Formula  Symmetry  Case  Method  Result
Fe9Al2Zn  P-3m1  -  LDA (VWN)  electronic DOS in a window of about ±0.4 eV centered on the Fermi energy 0.890 states/eV per atom; spin polarization near the Fermi level -10.07 %; maximum local spin moment 2.223 μB
ZrSnPt3Se10  P3m1  +1.6% biaxial strain in the (0001) plane, other dimensions held  HSE06+D3(BJ)  electronic DOS in a window of about ±0.4 eV centered on the Fermi energy 0.106 states/eV per atom; total energy per atom referenced to zero strain 7.298 meV/atom; mean in-plane stress σ∥ (positive = tensile) 3.336 GPa
C10H6Cl2AuI4N2  P-1  -3% biaxial strain in the (001) plane  DFT (LDA)  electronic DOS in a window of about ±0.4 eV centered on the Fermi energy 0.112 states/eV per atom
Zn2SbTi3O8  R-3m  +1% biaxial strain in the (10-10) plane  r2SCAN+SOC  electronic DOS in a window of about ±0.4 eV centered on the Fermi energy 0.361 states/eV per atom